Computed values

Q: What does PBE0-D3(BJ)/SMD//B3LYP-D4 give for Ge-Ge scission by OH⁻(aq) (Ge model cluster: Ge(GeH$_3$)(OH)$_2$-GeH$_3$) (+1 explicit H2O, [etchant] = 1 M, associative route) (remark: this method missed its lab check; with so few waters the separated reactants lie too high, so the etchant seems too reactive)?
A: The free energy of the pre-reaction complex with respect to the isolated reactants at 25 °C is -13.9 kJ mol⁻¹, the ΔG$_{TS1}$ referenced to the separate reactants (Ge–O bond making and H transfer, T = 25 °C) is 16.7 kJ mol⁻¹, the relative free energy ΔG of the adduct IM1 at 25 °C (separated reactants taken as zero) is 11.6 kJ mol⁻¹, the Gibbs free energy ΔG at 25 °C of the second transition state, in which the Ge–Ge bond breaks, referenced to infinitely separated reactants is 30.0 kJ mol⁻¹, the second-intermediate free energy referenced to the free reactants (bond broken, entering group bonded to the centre, 25 °C) is 22.0 kJ mol⁻¹ and the Gibbs free energy of TS3 (H transfer) relative to the separated reactants at 25 °C is 46.8 kJ mol⁻¹.

Q: What does PBE0-D3(BJ)//ωB97X-D3(BJ) give for the gas-phase dissociative ionization e⁻ + Se(NH2)(NHtBu) → Se(NH2) + NHtBu⁺ (rearranged) + 2 e⁻ (remark: not checked against measurements)?
A: The reaction threshold energy from thermochemistry at 0 K is 7.05 eV.

Q: What does PBE0-D3(BJ)/SMD//B3LYP-D4 give for water attack on the SiN_x model cluster SiF$_3$-NHSi(NH$_2$)$_3$ in the aqueous phase with rupture of the Si–N bond (associative mechanism, in pure water, 3 extra water molecules treated explicitly) (remark: this method missed its lab check; the change with temperature is unreliable; ωB97M-V's Si-N barriers are far below those from measured etch rates)?
A: The log10 of the Eyring rate constant per bond (s⁻¹) in pure water at 80 °C is 5.9 and the log10 of the Eyring rate constant per bond (s⁻¹) in pure water at 160 °C is 6.9.

Q: What does rev-vdW-DF2 give for N$_2$O(ad) → N$_2$(ad) + O(ad) on EtCp/Ir(111) (EtCp precoverage 1.9 × 10¹⁴ cm⁻²) (slab cell with a surface area of 1.61 nm²) (remark: this method missed its lab check on clean surfaces' barriers; no saddle was found on the path)?
A: The activation energy along the proposed path, from the adsorbed reactant is 0.00 eV, the energy of the highest point on the proposed reaction path with respect to the isolated adsorbed products is 1.95 eV and the E$_a$,app along the proposed path (gas-phase reactant as reference) is -0.85 eV.

Task: estimate the HSE06 on r²SCAN geometries result for an O atom (bonded to 2 In and 1 Zn; 3.69 Å from the defect) at an O vacancy with one H 4.3 Å away (charge -1; as H on metal; the missing O was bonded to 2 In and 2 Zn; the metals nearest to the vacant site are In at 1.7 Å, Zn at 1.9 Å, Zn at 2.0 Å, Zn at 2.6 Å and Zn at 3.3 Å) in amorphous phase of In-Ga-Zn-O with 1:1:2 cation stoichiometry (remark: such values missed their lab check; a learned potential made the glass; it may ionize in a larger cell; metals trap two of the electrons, and in HSE06 such forms are almost never as stable as charge +1; includes a lasting rearrangement of the glass; the sign means little, as η is near 1).
Answer: ¹⁷O quadrupolar coupling constant C_Q -3.06 MHz

Task: estimate the r2SCAN result for an O atom (of a hydroxyl; neighbours Zn at 2.02 Å (which has 5 O), In at 2.33 Å (5 O), In at 2.33 Å (5 O); H at 0.991 Å; 0.99 Å from the defect) at interstitial H (charge -1; as a hydroxyl; nearest metals Zn at 2.5 Å, In at 2.7 Å, In at 2.8 Å, In at 3.0 Å and Zn at 3.1 Å) in amorphous In-Ga-Zn oxide (In:Ga:Zn = 2:1:2) (remark: not checked against measurements; a learned potential made the glass; metals trap two of the electrons, and in HSE06 such forms are almost never as stable as charge +1; includes a lasting rearrangement of the glass; without the cell's charged background, about 0.2 eV higher per unit of positive charge; with the core hole its sign may differ).
Answer: initial-state oxygen 1s core-electron binding energy minus its mean value in the film without defects 0.14 eV and initial-state chemical shift of the O 1s XPS binding energy from the same atom's defect-free value 0.10 eV

Task: estimate the DD-r²SCAN result for substitutional B on the Ga site complexed with a vacant N site in gallium(III) nitride (total spin moment of 0 μB in the +3 charge state and 1 μB in the +2 charge state) (remark: one charge is never the lowest (negative U); such values missed their lab check).
Answer: vertical optical emission energy, conduction band to defect, charge +3 before capture 1.54 eV, vertical optical transition energy for electron ionization at q = +2 3.60 eV, E$_{em}$ for hole capture at q = +2 (vertical, if radiative) 0.09 eV and vertical optical ionization energy, hole to the valence band, initial charge state +3 2.15 eV

Q: What does HSE06 on r²SCAN geometries give for an In atom (bonded to 5 O; 2.91 Å from the defect) at interstitial H (charge +1; as a hydroxyl; nearest metals In at 2.7 Å, In at 2.8 Å, Zn at 2.8 Å, In at 2.9 Å and In at 3.1 Å) in amorphous In-Zn-O with In:Zn = 2:1 (remark: such values missed their lab check, which had only other elements; a learned potential made the glass)?
A: The ¹¹⁵In quadrupolar coupling constant C_Q is 207 MHz.

Q: What does r²SCAN+rVV10//rev-vdW-DF2 give for the reaction Al(CH3CH(CH2)CH3)2(Me-amd)* → Al(CH3CH(CH2)CH3)(Me-amd)* + CH3CH(CH2)CH3* on Al/Cu-terminated η2-CuAl(001) (axes b < c < a) (Me-amd: N,N'-dimethylacetamidinate) (remark: the same calculation in rev-vdW-DF2 missed its lab check)?
A: The activation barrier relative to the adsorbed reactant is 0.33 eV and the transition-state level on the energy profile, with the gas-phase reactant as zero is -1.76 eV.

Task: estimate the G₀W₀@r²SCAN + r²SCAN relaxation energies result for substitutional Ir on the Ga site in cubic AlGa$_3$P$_4$ in #215 (chemically ordered alloy) (remark: spin-orbit coupling matters here, and is left out; less sure for a partly filled d or f shell; a lower state may be missing; a doubtful quasiparticle; not converged with the cell's size; not checked against measurements).
Answer: (+/0) level relative to the valence band maximum 0.87 eV

Q: What does HSE06 give for S on a lattice site complexed with Ni at an interstitial site in silicon (charge +1, spin 1/2, about C1 symmetry, nucleus: Si with 1 Ni at 2.28 Å and 3 Si at 2.31 to 2.34 Å, 2.28 Å from the atom with the most spin) (remark: the isotropic part lacks core polarization)?
A: The ²⁹Si A-tensor principal component of least magnitude is -15.7 MHz, the middle principal silicon-29 HFC value by magnitude is -15.9 MHz and the ²⁹Si A-tensor eigenvalue of greatest magnitude is -80.9 MHz.

Task: estimate the RPBE on r²SCAN+rVV10 geometries result for a shorted capacitor of wurtzite Al0.67Sc0.33N (0001) on Pt(111) and under Ti(0001) (8 cation planes thick, ordered alloy with zigzag chains of the rarer cation, fcc Pt and hcp Ti strained to fit the film, single domain, polarized away from the top interface) (remark: not checked against measurements; an electrode reconstructed; an interface reacted).
Answer: out-of-plane electric field E$_{film}$ (negative if opposed to the polarization P) 6.0 MV/cm